| Compound | Symmetry | Case | Method | Remark | Result |
|---|---|---|---|---|---|
| the reaction SiCl(CH3)2* → Si(CH3)2* + Cl* on Cu(111) | - | - | harmonic transition-state theory on r2SCAN+rVV10//rev-vdW-DF2 | the same calculation in rev-vdW-DF2 missed its lab check on barriers | log10 of the forward rate constant in s⁻¹ (200 °C) 11.4; log10 of the forward rate constant in s⁻¹ (300 °C) 11.7; log10 of the forward rate constant in s⁻¹ (400 °C) 12.0; log10 of the backward rate constant in s⁻¹ (300 °C, per site at unit coverages) 11.1 |
| the gas-phase ligand exchange TaCl5 + SiH2Cl2 → TaHCl4 + SiHCl3 | - | - | PW6B95-D3(BJ)//ωB97X-D3(BJ) | not checked against measurements | activation enthalpy at 298 K (from separated reactants, singlet path) 58.4 kJ/mol |
| free pair of neutral sodium and zirconium atoms | - | lowest-lying state found, measured from the free-atom dissociation limit | scalar-relativistic ωB97M-V | not checked against measurements | interaction energy (0.2 Å apart) 8353.5 eV; interaction energy (0.25 Å apart) 5206.2 eV; interaction energy (0.3 Å apart) 3395.3 eV; interaction energy (0.35 Å apart) 2317.3 eV; interaction energy (0.4 Å apart) 1650.1 eV; interaction energy (0.45 Å apart) 1215.6 eV |
| symmetric Σ5 [001] tilt grain boundary on the (310) plane of CsCl-type NiAl containing Sn in place of Al | - | 3.86 solutes per nm² of boundary | LAK + Landauer transport | the same calculation in r2SCAN missed its lab check on pure metals' clean boundaries; may not be converged | specific resistance added to the clean boundary's 0.147 fΩ m²; specific resistance 0.742 fΩ m²; mean electron reflection probability 42.5 %; Landauer conductance per area 0.5732 ×10¹⁵ S/m² |
| indium zinc oxide (amorphous, 2 In per 1 Zn) | - | O atom (of a hydroxyl; neighbours In at 2.18 Å (which has 5 O), In at 2.30 Å (6 O), In at 2.63 Å (6 O); H at 0.978 Å; 0.98 Å from the defect) at interstitial H (charge +1; as a hydroxyl; nearest metals Zn at 2.7 Å, In at 2.7 Å, In at 2.9 Å, Zn at 3.0 Å and In at 3.2 Å) | r2SCAN ΔSCF | a learned potential made the glass; without the cell's charged background, about 0.2 eV higher per unit of positive charge | core-level O 1s binding-energy shift (relative to its element's mean in the defect-free film) 1.40 eV |
| Si(NH2)(OH)2-NHSiH3 + H2O reaction in aqueous solution (Si–N cleavage, silicon nitride cluster model) | - | microsolvated by 3 additional waters, in pure water, associative channel | ωB97M-V/SMD//B3LYP-D4 | this method missed its lab check; the change with temperature is unreliable; ωB97M-V's Si-N barriers are far below those from measured etch rates | Gibbs energy barrier at 80 °C (largest rise from the reactants or any minimum reached first) 62.8 kJ/mol; log10 of the Eyring rate per bond in s⁻¹ (80 °C, in pure water) 3.6; Gibbs energy barrier at 160 °C (largest rise from the reactants or any minimum reached first) 76.2 kJ/mol; log10 of the Eyring rate per bond in s⁻¹ (160 °C, in pure water) 3.8 |
| loss of H⁻ from RhHCl on gas-phase electron attachment to leave neutral RhCl | - | - | PBE0-D3(BJ)//ωB97X-D3(BJ) | not checked against measurements | thermochemical threshold energy at 0 K 1.87 eV |
| amorphous oxide with a metal composition of In:Ga:Zn = 1:1:4 | - | O atom (neighbours Zn at 1.93 Å (which has 4 O), Zn at 1.95 Å (4 O), Zn at 1.99 Å (4 O), Zn at 2.03 Å (3 O); 2.96 Å from the defect) at an O vacancy (charge 0; the missing O was bonded to 1 In, 1 Ga and 1 Zn; nearest metals In at 1.1 Å, Zn at 1.8 Å, Ga at 2.9 Å, Zn at 3.1 Å and Zn at 3.3 Å), smeared by 1 eV, energy axis anchored to the peak position measured for ZnO | r2SCAN with a full core hole | such values missed their lab check; a learned potential made the glass | onset of the O K-edge absorption (where the cross-section reaches 0.25 Mb) 531.94 eV; centroid of the O K-edge absorption (over 528 to 548 eV) 538.55 eV; peak energy of the O K-edge absorption (1st of 2 peaks) 535.6 eV; peak energy of the O K-edge absorption (2nd of 2 peaks) 546.2 eV |
| low-density a-InGaZnO4 model with ρ = 5.24 g·cm⁻³ | - | O atom (bonded to 1 Ga and 2 Zn; 3.73 Å from the defect) at interstitial H (charge +1; as a hydroxyl; nearest metals Ga at 2.4 Å, Zn at 2.4 Å, In at 3.1 Å, Ga at 3.3 Å and Ga at 3.3 Å) | r2SCAN | not checked against measurements; a learned potential made the glass; without the cell's charged background, about 0.2 eV higher per unit of positive charge; with the core hole its sign may differ | initial-state O 1s binding-energy shift (relative to its element's mean in the defect-free film) -0.43 eV; initial-state O 1s binding-energy shift (relative to the same atom without the defect) 0.07 eV |
| OH-terminated amorphous HfO2 (6.7 OH nm⁻²) | - | reaction Hf(NMe2)4 → HfC8H24N4(H)* (in which the surface's O-H bond parts, with what it took from the surface in brackets; Hf(NMe2)4 = tetrakis(dimethylamido)hafnium) at a full inhibitor layer of pyrrole (bound by pyrrole + OH* → C4H4N* + H2O; 3.3 per nm²), less one molecule per cell,, A = 1.19 nm² per cell | HSE06-D3(BJ)//r2SCAN+rVV10 | not checked against measurements; a product has no bond to the surface, and might desorb; one patch of a glass that a learned potential made | reaction energy (from the separated reactants to the adsorbed products) -1.98 eV |
| diamond cubic silicon | - | pair made of a substitutional B impurity and a substitutional Au impurity, charge +1, spin 1/2, about C3v symmetry, nucleus: Si with 4 Si at 2.35 to 2.36 Å, 5.74 Å from the atom with the most spin, mean of 3 alike | DD-PBE0 on HSE06 geometries | sensitive to the k-mesh; the isotropic part lacks core polarization | isotropic ²⁹Si hyperfine coupling a -5.02 MHz; axial ²⁹Si hyperfine coupling b (A∥ = a + 2b) -1.60 MHz |
| amorphous Si3N4 with 4.3×10¹⁴ cm⁻² NH2 and 4.3×10¹⁴ cm⁻² NH | - | reaction CH3O3S* + H2O → MeSO3H + OH* at a full inhibitor layer of methanesulfonic acid (bound by MeSO3H + NH2* → CH3SO3* + NH3; 3.4 per nm²), A = 1.16 nm² per cell | rev-vdW-DF2//r2SCAN+rVV10 | r2SCAN+rVV10 missed its lab check on layers' densities and losses; its edge-sharing tetrahedra may be unusually reactive; one patch of a glass that a learned potential made; the slab has a lower form | activation barrier (from the adsorbed state) 1.65 eV; transition-state energy (relative to the separated reactants) 1.10 eV; reaction energy (from the separated reactants to the adsorbed products) -0.47 eV; reaction energy (from the separated reactants to the separated products) 0.66 eV; reaction energy (from the separated reactants to the separated products, with the surface annealed) 0.50 eV; desorption energy of the gaseous product 1.13 eV |
| single Mo atom on free-standing monolayer 1H-WSe2 with a V_WSe3 vacancy complex (one W and three neighbouring Se, cut from the upper face) | - | - | HSE06+rVV10 on r2SCAN+rVV10 geometries | not checked against measurements; leaving the opening costs more | barrier to pass through the sheet from its deepest site 1.33 eV |
| amorphous oxide with a metal composition of In:Ga:Zn = 2:1:1 | - | O atom (of those within 4 Å) whose 1s level changes most at an O vacancy holding one H (charge +1) | HSE06 on r2SCAN geometries | such values missed their lab check; a learned potential made the glass; some sites include a lasting rearrangement of the glass | size of the quadrupole coupling C_Q of ¹⁷O (mean over the 4 sites where it's bonded to 3 In and 1 Ga) 2.51 MHz |
| gaseous ZnBr2 | - | name: zinc dibromide | binary-encounter-Bethe (BEB) theory on Hartree-Fock orbitals with an ωB97M-V threshold | not checked against measurements | total electron-impact ionization cross section at 100 eV 9.95 Å²; total electron-impact ionization cross section at 200 eV 7.77 Å²; total electron-impact ionization cross section at 500 eV 4.66 Å²; total electron-impact ionization cross section at 1000 eV 2.89 Å² |
| gas-phase dissociation MeOCH2CH2OMe → CH3OCH2CH2 + OCH3 | - | parent molecule: 1,2-dimethoxyethane | ωB97M-V//ωB97X-D3(BJ) | not checked against measurements | bond dissociation energy at 0 K 3.53 eV |
| YAG (Y3Al5O12) | Ia-3d | interstitial Cl | r2SCAN | a lower state may be missing; the guest may have taken a host atom's site | unpaired electrons (charge -1) 0.0 |
| free pair of neutral sulfur and indium atoms | - | classical trajectories on the repulsive branch of the lowest potential curve found, In impinging on stationary S, laboratory impact energy | scalar-relativistic r2SCAN | not checked against measurements; the basis may hold a barely bound electron too tightly | nuclear stopping cross section (at 13744 eV) 2920 eV Å² |
| OH-terminated amorphous SiO2 (4.1 OH nm⁻²) | - | reaction O-H* + HfCl4 → O-HfCl3* + HCl at a full inhibitor layer of butyltrihydroxysilane (bound by Si(nBu)(OH)3 + H* → SiC4H11O2* + H2O; 2.8 per nm²), less one molecule per cell,, A = 1.45 nm² per cell | rev-vdW-DF2//r2SCAN+rVV10 | not checked against measurements; one patch of a glass that a learned potential made; the slab has a lower form | reaction energy (from the separated reactants to the adsorbed products) -1.27 eV; reaction energy (from the separated reactants to the separated products) -0.89 eV |
| the gas-phase dissociative electron attachment e⁻ + MoOCl(OEt) → MoCl(OEt) + O⁻ | - | - | PBE0-D3(BJ)//ωB97X-D3(BJ) | not checked against measurements | thermochemical threshold energy at 0 K 5.15 eV |
| asymmetric (-7 -3 2)/(-3 -1 6) grain boundary with 56° misorientation in θ-CuAl2 | - | - | PBEsol | not checked against measurements | grain boundary energy 0.45 J/m² |
| bare C54-TiSi2(001) | - | reaction Hf(NMe2)4 → C8H23HfN4* + H* (by C-H scission; Hf(NMe2)4 = tetrakis(dimethylamido)hafnium) at a full inhibitor layer of butanethiol (bound by BuSH → C4H9S* + H*; 5.1 per nm²), 1.57 nm² cell | optB88-vdW//r2SCAN+rVV10 | not checked against measurements; a product has no bond to the surface, and might desorb; the slab has a lower form | reaction energy (from the separated reactants to the adsorbed products) 1.16 eV |
| tetragonal (P42/nmc) phase of HfO2 doped with Sc on 6.25% of cation sites, with 1.56% of the O sites vacant for charge compensation | - | unstressed, disorder represented by a single Hf30Sc2O63 quasirandom cell | PBEsol | not checked against measurements | shortest edge of the pseudocubic cell 5.045 Å; middle edge of the pseudocubic cell 5.045 Å; longest edge of the pseudocubic cell 5.144 Å |
| aqueous GaCl2(H2O)-AsH2 + OH⁻ reaction (Ga–As cleavage, GaAs cluster model) | - | 3 further explicit waters, etchant at 1 mol/L, an alternative to the lowest path found, hydrolysis | ωB97M-V/SMD//B3LYP-D4 | this method missed its lab check; the metal has fewer neighbors than in many solids, so may react far more easily than its film; the metal may hold too few waters; ωB97M-V's barriers on metals are below measured ones | Gibbs energy barrier at 25 °C (largest rise from the reactants or any minimum reached first) 128.9 kJ/mol |
| the reaction cyclo[C(CC)CCHCCHCH]* + O* → cyclo[C(CC)CCCCHCH]* + OH* on Ru(10-11) | - | - | harmonic transition-state theory on RPBE//rev-vdW-DF2 | - | log10 of the forward rate constant in s⁻¹ (200 °C, per site at unit coverages) -3.7; log10 of the forward rate constant in s⁻¹ (300 °C, per site at unit coverages) -0.8; log10 of the forward rate constant in s⁻¹ (400 °C, per site at unit coverages) 1.3; log10 of the backward rate constant in s⁻¹ (300 °C, per site at unit coverages) 6.7 |
| OH-terminated amorphous Al2O3 (7.2 OH nm⁻²) | - | reaction Mo(CO)6 → Mo(CO)5* + CO at a full inhibitor layer of ethanethiol (bound by EtSH + OH* → C2H5S* + H2O; 4.5 per nm²), 10 Pa gas pressure, 1.11 nm² cell | transition-state theory on optB88-vdW//r2SCAN+rVV10 | not checked against measurements; from a constrained structure, not a true saddle; one patch of a glass that a learned potential made; the slab has a lower form; with estimated vibrations | log10 of the rate constant of the reaction from the adsorbed state in s⁻¹ (250 °C) -13.6 |
| vanadium on Hf's site beside a vacancy of S in free-standing monolayer 1T-HfS2 | - | - | r2SCAN+rVV10 | a lower bound, as the guest's own compounds aren't counted; not checked against measurements | formation energy when neutral (Hf-rich, with V from bcc V) 2.27 eV; formation energy when neutral (S-rich, with V from bcc V) -0.33 eV |
| loss of one H atom from adsorbed CHC(C)O to the Mo(321) surface, leaving CC(C)O* and H* | - | - | RPBE//rev-vdW-DF2 | not checked against measurements | reaction energy (each species adsorbed separately) -0.01 eV |
| one Ir atom on free-standing pristine monolayer 1H-MoS2, at 6% biaxial tension | - | - | HSE06+rVV10 on r2SCAN+rVV10 geometries | the same calculation in r2SCAN+rVV10 missed its lab check | binding energy (at its deepest site, against the free atom, positive if bound) 5.74 eV; energy relative to the free atom (at the transition state for passing through) -4.06 eV |
| loss of OH from Ir(OH)3 to give Ir(OH)2 in the gas phase | - | - | r2SCAN-D4//ωB97X-D3(BJ) | not checked against measurements; a ground state's spin is unsure | bond dissociation energy at 0 K 3.32 eV |
| phosphosilicate glass with one P to eight Si (modelled as Si32P4O74) | - | reaction P-O + H2 → P-H + H-O of one molecule with one P-O bond, at one 1.58 Å bond picked for a low product, with the attacked P bonded to 4 O, and the leaving O to 1 P and 1 Si at an angle of 147° to the bond, with the molecule beside it, before it reacts | r2SCAN+rVV10 | the glass is a bond-switching model | Bader charge of the attacked P 3.76 e; Bader charge of the leaving O -1.60 e; Bader charge of the molecule's attacking H -0.02 e; Bader charge of the transferred H 0.03 e |
| Ti5Si3 | P63/mcm | N on Si's site | r2SCAN | - | relaxation volume (192-site supercell) -9.3 Å³; distance from the defect atom to the nearest Ti atom 2.01 Å; displacement of the N defect atom from the center of its site 0.64 Å |